crystal; space group; case; theory; remark; result
5-atom Zn cluster on Ru(0001) covered by a full monolayer of H in fcc hollow sites; -; lowest form found, unreacted with the surface; PBEsol; "the same calculation in r2SCAN+rVV10 missed its lab check; a larger cell may hold a lower, longer shape"; "island binding energy per atom with respect to well-separated adatoms (> 0 if bound) 0.51 eV; binding energy of one atom to the rest of the adsorbed cluster, relative to an isolated adatom (positive if bound) 0.67 eV; energy per atom above the bulk-metal reference 0.39 eV; E_bind per atom, free-atom reference (positive = stable) 1.20 eV"
(101)-oriented alpha-cristobalite SiO2 with 4.9 Q3 Si-OH surface sites per nm²; -; "band of the Hf-O stretch of O bonded to Al and Hf (mixed with the Al-O stretch of O bonded to Al and Hf; one mode per cell) at the reacting site after the step Al-O-H* + HfCl4 → Al-O-HfCl3* + HCl (earlier: AlMe3 monomer binds at O-H and loses Me as CH4, then H2O replaces the grafted group's Me with OH, releasing CH4 (twice)), 1.6 nm² cell"; rev-vdW-DF2; the product may have lower forms; avg. bond length (stretching bonds) 1.880 Å
MoO2 adsorbed on Si-terminated Mo3Si(110) precovered with 11.8 O per nm²; -; 1.35 nm² cell; RPBE//rev-vdW-DF2; "the same calculation in rev-vdW-DF2 missed its lab check on clean surfaces; the surface itself rearranges; the layer rearranges into a higher form than its reference, and a lower one may exist; the layer has a lower arrangement that the search missed"; "chemisorption or physisorption energy (negative if bound) -3.71 eV; weakening of adsorption relative to the clean surface (positive if weaker) 0.96 eV"
clean Co(0001); -; "C atom (in C5MoO5; bonded to O and Mo; one of 3 alike) of the adsorbed product of the step Mo(CO)6 → Mo(CO)5* + CO*, coverage 1.19 per nm²"; RPBE ΔSCF on r2SCAN+rVV10 geometries; "its lab check passed, but had no case like this; the product may have lower forms"; E_B(C 1s) (E_F = 0, calibrated to one experimental line) 285.62 eV
alpha-Al2O3; -; nearest-neighbor v_O–F_O pair, net spin 0 μB at charge +3 and 1 μB at charge +2, in a metastable form at charge +2; HSE06; "the pair isn't bound at some charges; from an extrapolated curve; such barriers missed their lab check, and real ones can be far lower"; height of the crossing point above the initial-state minimum in the configuration coordinate diagram, electron capture at q = +3 1.40 eV
dissociation of adsorbed CH2CHCH2 into CH2CHCH* and H* on Al-terminated NiAl(100); -; -; r2SCAN+rVV10//rev-vdW-DF2; the same calculation in rev-vdW-DF2 missed its lab check; activation energy from the adsorbed reactant 1.34 eV
InGaZnO4; P2/m; W on Ga's site, Ga and Zn ordered in rows, charge +2, spin 1/2, about Cs symmetry, nucleus: In with 6 O at 2.15 to 2.32 Å, 3.73 Å from the atom with the most spin; r2SCAN on HSE06 geometries; sensitive to the k-mesh; "NQCC of ¹¹⁵In 211 MHz; N↑ − N↓ in the atom's Voronoi cell 0.006 electrons"
HfZrO4; Pc; nearest-neighbor F_O–Al_Hf pair, polar orthorhombic phase, Hf and Zr in alternate (001) planes, charge +1, spin 1/2, on the O site with 2 Hf and 1 Zr at a mean 2.11 Å, about C1 symmetry, nucleus: O with 1 Al at 1.96 Å, 1 Zr at 2.43 Å and 1 Hf at 2.46 Å, with the most spin; HSE06; a lower, rearranged state exists; "isotropic hyperfine parameter a for ¹⁷O -53.9 MHz; axial component of the ¹⁷O hyperfine tensor, (A∥ − A_iso)/2 -130 MHz; ¹⁷O quadrupole coupling constant -14.3 MHz; nuclear quadrupole coupling asymmetry η 0.29; N↑ − N↓ in the atom's Voronoi cell 0.883 electrons; local s-channel spin population (PAW-sphere projection) 0.013 electrons"